cadmium(II) telluride (CdTe) [No. 216], uniaxial strain ⊥ (111), zero transverse strain; HSE06 on r2SCAN geometries (remark: on a coarse k-mesh that may miss the band edges); band-gap energy at the highest point of the r2SCAN stress–strain curve 0.97 eV
lithium metaniobate (LiNbO3) [No. 161], decohesion between adjacent (10-11) planes, LiNbO3-type, non-planar (corrugated) cut, the two halves interlocking by 0.60 Å, O-terminated on both sides; r2SCAN meta-GGA (remark: this cut was chosen for its relaxed work, and a flat one may break fewer bonds; on a k-mesh that may miss the band edges); calculated band-gap energy at an unrelaxed cleavage opening of 0.15 Å 3.89 eV; calculated band-gap energy at an unrelaxed cleavage opening of 0.3 Å 3.62 eV; calculated band-gap energy at an unrelaxed cleavage opening of 0.45 Å 3.34 eV; calculated band-gap energy at an unrelaxed cleavage opening of 0.6 Å 3.09 eV; calculated band-gap energy at an unrelaxed cleavage opening of 0.66 Å 3.01 eV; calculated band-gap energy at an unrelaxed cleavage opening of 0.8 Å 2.86 eV
beryllium telluride (BeTe) [No. 216], under (111)[1-10] shear, all other stress components relaxed; r2SCAN meta-GGA (remark: on a k-mesh that may miss the band edges); calculated bandgap under a shear strain of 37.2% 0.19 eV; calculated bandgap under a shear strain of 38.5% 0.16 eV; calculated bandgap under a shear strain of 40.2% 0.16 eV
gallium(III) antimonide (GaSb) [No. 216], under [211] uniaxial tensile stress; r2SCAN meta-GGA (remark: on a k-mesh that may miss the band edges); calculated band gap at 0% tensile strain 0.38 eV; calculated band gap at 1% tensile strain 0.31 eV; calculated band gap at 2.5% tensile strain 0.19 eV; calculated band gap at 5% tensile strain 0.06 eV; calculated band gap at 7.5% tensile strain 0.00 eV; calculated band gap at 10% tensile strain 0.00 eV
copper monoiodide (CuI) [No. 216], under [110] uniaxial tensile stress; HSE06 on r2SCAN geometries (remark: past the first instability in r2SCAN; on a coarse k-mesh that may miss the band edges); band-gap energy at the highest point of the r2SCAN stress–strain curve 2.53 eV
KTaO3 [Pm-3m], cubic perovskite structure, in tension along [111], other stresses relaxed; HSE06 on r2SCAN geometries (remark: past the first instability in r2SCAN; on a coarse k-mesh that may miss the band edges); band-gap energy at the highest point of the r2SCAN stress–strain curve 0.21 eV
carborundum (SiC) [No. 216], uniaxial strain ⊥ (110), zero transverse strain; r2SCAN meta-GGA (remark: on a k-mesh that may miss the band edges); calculated band gap at 15% tensile strain 0.66 eV; calculated band gap at 18% tensile strain 0.53 eV; calculated band gap at 21% tensile strain 0.44 eV; calculated band gap at 24% tensile strain 0.36 eV; calculated band gap at 27% tensile strain 0.19 eV; calculated band gap at 30% tensile strain 0.00 eV
tin(IV) oxide (SnO2) [No. 136], decohesion between adjacent (101) planes, rutile phase, oxygen termination on both faces, cut through a 1.03 Å interlayer gap; r2SCAN meta-GGA (remark: on a k-mesh that may miss the band edges); calculated band-gap energy at an unrelaxed cleavage opening of 1.4 Å 0.55 eV; calculated band-gap energy at an unrelaxed cleavage opening of 1.9 Å 0.49 eV; calculated band-gap energy at an unrelaxed cleavage opening of 2.6 Å 0.52 eV; calculated band-gap energy at an unrelaxed cleavage opening of 3.6 Å 0.58 eV
ZrO2 [P21/c], baddeleyite structure, axes a < b < c, β = 99°, in shear on (011) along [100], other stresses relaxed; HSE06 on r2SCAN geometries (remark: on a coarse k-mesh that may miss the band edges); band-gap energy at the highest point of the r2SCAN stress–strain curve 5.25 eV
Si3N4 [P31c], α-Si3N4-type structure, in tension along [2-1-10], other stresses relaxed; HSE06 on r2SCAN geometries (remark: on a coarse k-mesh that may miss the band edges); band-gap energy at the highest point of the r2SCAN stress–strain curve 2.86 eV
gallium sesquioxide (Ga2O3) [No. 12], cleavage along a (100) plane decorated with H interstitials, β-Ga2O3 prototype (b shortest, a longest, β = 104°), H density 11.29 per nm² = 2 per in-plane primitive cell, neutral cell, interplanar spacing at the cut 1.83 Å, symmetric O termination; r2SCAN meta-GGA (remark: the guests' form in the crystal is probably only metastable; on a k-mesh that may miss the band edges); calculated band-gap energy at an unrelaxed cleavage opening of 0.25 Å 2.90 eV; calculated band-gap energy at an unrelaxed cleavage opening of 0.4 Å 2.89 eV; calculated band-gap energy at an unrelaxed cleavage opening of 0.45 Å 2.88 eV; calculated band-gap energy at an unrelaxed cleavage opening of 0.65 Å 2.82 eV; calculated band-gap energy at an unrelaxed cleavage opening of 0.9 Å 2.75 eV; calculated band-gap energy at an unrelaxed cleavage opening of 1.4 Å 2.66 eV